DFT results

optB88-vdW//rev-vdW-DF2 predicts that the reaction CH* + O* → OH* + C* on Co(0001) (remark: not checked against measurements) has a ΔEr (each adsorbed species calculated separately) of 0.62 eV. HSE06-D3(BJ)//r2SCAN+rVV10 gives an inhibitor layer of (dimethylamino)trimethylsilane (bound by SiMe3(NMe2) + H* → SiC3H9* + C2H7N) on amorphous Al2O3 with 7.2 OH per nm² (1.11 nm² cell) (remark: r2SCAN+rVV10 missed its lab check on layers' densities and losses; one patch of a glass that a learned potential made; the slab has a lower form) a saturation coverage θ_sat (filled until no sites remain or further molecules gain over 0.5 eV less than the first) of 2.7 molecules per nm². RPBE on rescaled rev-vdW-DF2 geometries predicts that Ni substituting for one Al atom at a depth of 2.7 Å in Al-terminated γ-TiAl(110) ((hkl) based on the 4-atom cell) (remark: the same calculation in rev-vdW-DF2 missed its lab check on pure metals) has a substitution energy E_sub (Ni from FM bulk Ni, Al to bulk Al) of 0.25 eV and an energy of the impurity at this site relative to the same kind of site 5.5 Å deep (negative means more stable here) of -0.08 eV. harmonic transition-state theory on r2SCAN+rVV10//rev-vdW-DF2 gives the reaction cyclo[C(CH3)(SiH3)CHCHCHCH]* → cyclo[C(CH3)(SiH2)CHCHCHCH]* + H* on Si-terminated PtSi(011) (axes b < a < c) (remark: the same calculation in rev-vdW-DF2 missed its lab check on barriers; the barrier may be too low, as DFT didn't follow the whole path) a log10(kf/s⁻¹) at 200 °C of 8.7, a log10(kf/s⁻¹) at 300 °C of 9.2, a log10(kf/s⁻¹) at 400 °C of 9.6, a log10(k_rev/s⁻¹) at 300 °C, per site at unit coverages of -1.8 and a log10 of the reactive sticking probability at 300 °C of 0.0. PBEsol ΔSCF on r2SCAN+rVV10 geometries gives a Cl atom (bonded to Al and 2 Ni of the surface) of reacted SiMeCl3 (split into CH3Cl2Si (on Ni) and Cl (on Al and Ni)) on clean NiAl(110) (adsorbed at a surface density of 1.08 × 10¹⁴ per cm²) (remark: not checked against measurements; other products may be lower) a core-level Cl 2p3/2 binding-energy shift (relative to Cl bonded to Si in gaseous SiMeCl3, after adding the adsorbate-free surface's work function) of -2.48 eV. HISS predicts that interstitial C in monoclinic HfO2 (P21/c) (net spin 1 μB at charge +3 and 0 μB at charge +2, in a metastable form at charge +2) (remark: one charge is never the lowest (negative U); the host also self-traps holes; such values missed their lab check) has a PL band width W(0 K) for hole capture by the +2 state of 0.68 eV. r2SCAN+rVV10 predicts that HfO2 with the monoclinic P21/c structure, Er acceptors on 18.8% of the cation sublattice, O-site vacancies (4.69%) providing charge compensation (fully relaxed, single Hf26Er6O61 SQS) has a mean static dielectric constant at fixed strain of 16.5, a smallest principal static relative permittivity, strain-clamped of 14.7, an intermediate principal value of the clamped static dielectric tensor of 17.0 and a highest principal static k value at fixed strain of 17.9. CCSD(T)//ωB97X-D3(BJ) predicts that the gas-phase dissociative electron attachment e⁻ + C3H8 → nPr⁻ + H (parent molecule: propane) (remark: not checked against measurements) has a thermochemical onset at 0 K of 4.31 eV. HSE06//r2SCAN+rVV10 predicts that the removal of one surface atom as ZrCl4(g) on hydroxylated monoclinic ZrO2(-111), with 4.5 bridging OH per nm², after adsorbing 6.0 HCl per nm² (1.33 nm² cell) (remark: not checked against measurements; a rebuilt layer, which a real surface needn't reach; an upper bound) has an E_rem, lowest value among the sites found, any ligands sourced from the surface of 4.01 eV. ωB97M-V//ωB97X-D3(BJ) gives the gas-phase dissociation AsH2(vinyl) → AsH2 + C2H3 (remark: not checked against measurements) a bond dissociation energy at 0 K of 3.02 eV. HSE06 on r2SCAN geometries predicts that a Zn atom (with a share of the trapped electrons; neighbours O at 1.97, 1.98 and 2.47 Å; nearest metal In at 2.53 Å; 2.32 Å from the defect) at interstitial H (charge -1; as a hydroxyl; nearest metals Zn at 2.3 Å, In at 2.5 Å, In at 2.6 Å, In at 2.6 Å and In at 2.8 Å) in amorphous In-Ga-Zn oxide (In:Ga:Zn = 4:1:1) (remark: such values missed their lab check; a learned potential made the glass; it may ionize in a larger cell; metals trap two of the electrons, and in HSE06 such forms are almost never as stable as charge +1) has a ⁶⁷Zn quadrupolar coupling constant C_Q of 38.3 MHz and an asymmetry parameter η of the electric field gradient tensor of 0.57. r2SCAN+rVV10 gives Sr-substituted polar orthorhombic ZrO2 with Sr on 6.25% of cation sites and 3.12% of the O sites vacant to compensate it ((111) film, biaxial strain ε = -2%, one quasi-random cation arrangement in a Zr30Sr2O62 cell) (remark: not checked against measurements) a mean static dielectric constant at fixed strain of 26.8, a clamped out-of-plane dielectric constant of the film (static) of 30.0, an ε∞ (mean) of 4.92, a long-axis (a) static dielectric constant, strain-clamped of 21.7, a static relative permittivity εr along the b axis at constant strain of 24.6 and a static dielectric constant along the polar c axis at fixed strain of 34.1. ωB97M(2) with measured sublimation enthalpies and rev-vdW-DF2's formation energy of the solid gives the reaction Ti(CH3)Cl3(g) + 21/4 SiH3Cl(g) → TiSi2(s) + SiCl3CH3(g) + 3/4 SiHCl3(g) + 3/2 SiCl2(g) + 15/2 H2(g) (remark: the same calculation in ωB97M-V missed its lab check) a reaction enthalpy at 298 K of -0.03 eV. ωB97M(2)//PBE0-D3(BJ) predicts that the gas-phase reaction [Hf(OiPr)4]2 → 2 Hf(OiPr)4 (remark: not checked against measurements) has a Δ_dissH(298 K) of 174.9 kJ/mol. r2SCAN predicts that a Ga atom (with a share of the trapped electrons; neighbours O at 1.87 and 1.94 Å; nearest metal Ga at 2.49 Å; 3.2 Å from the defect) at interstitial H (charge -1; as a hydroxyl; nearest metals Ga at 2.4 Å, Ga at 2.4 Å, Ga at 2.8 Å, Ga at 3.2 Å and Ga at 3.4 Å) in am-Ga2O3 (remark: such values missed their lab check; a learned potential made the glass; metals trap two of the electrons, and in HSE06 such forms are almost never as stable as charge +1; includes a lasting rearrangement of the glass) has a ⁷¹Ga quadrupole coupling constant (C_Q) of 46.9 MHz and an asymmetry parameter η of the electric field gradient tensor of 0.87. ωB97X-D3(BJ) gives gaseous CCl4⁻ (doublet, much stretched, anion of: carbon tetrachloride) a zero-point vibrational energy of 0.207 eV, an ω_min (harmonic) of 81 cm-1 and a highest ν_harm of 840 cm-1.